We ran DD-r²SCANH on monoclinic Ca$_2$(C$_2$O$_4$)(O$_2$) (C2/m, no. 12) and found that its bandgap difference (lowest direct − fundamental, DD-r2SCANH) is 0.52 eV.

We ran DD-r²SCANH on Ca3(BO3)2 (R-3c) and found that its bandgap difference (lowest direct − fundamental, DD-r2SCANH) is 0.02 eV.

We ran DD-r²SCANH with spin-orbit coupling on orthorhombic Bi$_5$O$_7$I and found that its bandgap difference (lowest direct − fundamental, DD-r2SCANH) is 0.11 eV.

We ran DD-r²SCANH with spin-orbit coupling on tetragonal TeO$_3$ (P4$_1$2$_1$2, no. 92) and found that its bandgap difference (lowest direct − fundamental, DD-r2SCANH) is 0.05 eV.

When B2O3 (P32) is calculated with DD-r²SCANH, the bandgap difference (lowest direct − fundamental, DD-r2SCANH) is 0.00 eV.

We ran DD-r²SCANH on rhombohedral NaN$_3$ (R$\bar{3}$m, no. 166) and found that its bandgap difference (lowest direct − fundamental, DD-r2SCANH) is 0.51 eV.

We ran DD-r²SCANH on orthorhombic CaTiO$_3$ (Pnma, no. 62) and found that its bandgap difference (lowest direct − fundamental, DD-r2SCANH) is 0.00 eV.

We ran DD-r²SCANH with spin-orbit coupling on triclinic LiGeTe$_2$ (P$\bar{1}$, no. 2) and found that its bandgap difference (lowest direct − fundamental, DD-r2SCANH) is 0.28 eV.

We ran DD-r²SCANH with spin-orbit coupling on trigonal LiPaUO$_6$ (P3$_1$12, no. 151) and found that its bandgap difference (lowest direct − fundamental, DD-r2SCANH) is 0.02 eV.

We ran DD-r²SCANH with spin-orbit coupling on orthorhombic NbVO$_5$ (Pnma, no. 62) and found that its bandgap difference (lowest direct − fundamental, DD-r2SCANH) is 0.03 eV.

When cubic AlN (Pm$\bar{3}$n, no. 223) is calculated with DD-r²SCANH, the bandgap difference (lowest direct − fundamental, DD-r2SCANH) is 0.00 eV.

We ran DD-r²SCANH with spin-orbit coupling on orthorhombic BiNbO$_4$ (Cmc2$_1$, no. 36) and found that its bandgap difference (lowest direct − fundamental, DD-r2SCANH) is 0.03 eV.

When Lu2B4O9 (P-1) is calculated with DD-r²SCANH with spin-orbit coupling, the bandgap difference (lowest direct − fundamental, DD-r2SCANH) is 0.11 eV.

When rhombohedral Mg$_2$NbN$_3$ (R3c, no. 161) is calculated with DD-r²SCANH with spin-orbit coupling, the bandgap difference (lowest direct − fundamental, DD-r2SCANH) is 0.17 eV.

We ran DD-r²SCANH with spin-orbit coupling on orthorhombic Na$_3$AgPd$_2$Te$_4$ (Pmn2$_1$, no. 31) and found that its bandgap difference (lowest direct − fundamental, DD-r2SCANH) is 0.41 eV.

We ran DD-r²SCANH on rhombohedral MgAl$_2$O$_4$ (R3m, no. 160) and found that its bandgap difference (lowest direct − fundamental, DD-r2SCANH) is 0.00 eV.

We ran DD-r²SCANH with spin-orbit coupling on hexagonal SrO (P6$_2$22, no. 180) and found that its bandgap difference (lowest direct − fundamental, DD-r2SCANH) is 0.00 eV.

We ran DD-r²SCANH with spin-orbit coupling on tetragonal NaInSe$_2$ (I4$_1$/amd, no. 141) and found that its bandgap difference (lowest direct − fundamental, DD-r2SCANH) is 0.23 eV.

We ran DD-r²SCANH on monoclinic AlVO$_4$ (P2/c, no. 13) and found that its bandgap difference (lowest direct − fundamental, DD-r2SCANH) is 0.05 eV.

When triclinic ZnAl$_2$S$_4$ (P1, no. 1) is calculated with DD-r²SCANH with spin-orbit coupling, the bandgap difference (lowest direct − fundamental, DD-r2SCANH) is 0.00 eV.

When orthorhombic KTlBr$_4$ (P2$_1$2$_1$2$_1$, no. 19) is calculated with DD-r²SCANH with spin-orbit coupling, the bandgap difference (lowest direct − fundamental, DD-r2SCANH) is 0.00 eV.

We ran DD-r²SCANH with spin-orbit coupling on orthorhombic CsNaPdTe$_2$ (Cmc2$_1$, no. 36) and found that its bandgap difference (lowest direct − fundamental, DD-r2SCANH) is 0.50 eV.

When triclinic CdBr$_2$Cl$_3$ (P$\bar{1}$, no. 2) is calculated with DD-r²SCANH with spin-orbit coupling, the bandgap difference (lowest direct − fundamental, DD-r2SCANH) is 0.00 eV.

When tetragonal Ca$_2$SiO$_4$ (P4/mmm, no. 123) is calculated with DD-r²SCANH, the bandgap difference (lowest direct − fundamental, DD-r2SCANH) is 0.65 eV.